First-principles data

According to r2SCAN+rVV10, acetic acid adsorbed on bare amorphous Al2O3 (coverage 0.90 × 10¹⁴ cm⁻², molecular state) (remark: one small patch, and a learned potential made the glass; at best metastable, as a reacted form is lower in r2SCAN+rVV10) has an adsorption-induced deformation energy of the surface of 0.52 eV, a deformation energy of the adsorbate of 0.39 eV, an interaction energy of the strained adsorbate and surface in the distortion/interaction analysis of -2.86 eV and a nonlocal dispersion component of E_ads of -0.26 eV.
According to r2SCAN+rVV10, Ru(EtCp)2 on bare Pd(111) (coverage 0.95 × 10¹⁴ cm⁻², molecular state) (remark: partly dissociated, with a bond stretched by over 18%) has an adsorption-induced deformation energy of the surface of 0.22 eV, a deformation energy of the adsorbate of 5.59 eV, an interaction energy of the strained adsorbate and surface in the distortion/interaction analysis of -7.72 eV and a nonlocal dispersion component of E_ads of -1.44 eV.
According to r2SCAN+rVV10, α-cristobalite SiO₂(101) with 4.9 NH₂ per nm² and adsorbed WF₆ (coverage 0.61 × 10¹⁴ cm⁻², molecular state) (remark: the surface is metastable, as it has a lower form) has an adsorption-induced deformation energy of the surface of 0.41 eV, a deformation energy of the adsorbate of 1.23 eV, an interaction energy of the strained adsorbate and surface in the distortion/interaction analysis of -2.58 eV and a nonlocal dispersion component of E_ads of -0.32 eV.
According to r2SCAN+rVV10, PH3 adsorbed on zinc-blende ZnS(110), with one H2S for each top Zn, a third of them split into SH and H (coverage 0.82 per nm², intact) has an adsorption-induced deformation energy of the surface of 0.02 eV, a deformation energy of the adsorbate of 0.01 eV, an interaction energy of the strained adsorbate and surface in the distortion/interaction analysis of -0.34 eV, a nonlocal dispersion component of E_ads of -0.14 eV, a ΔZPE_ads of 0.05 eV and a highest normal-mode wavenumber of the adsorbate in the harmonic approximation of 2438 cm-1.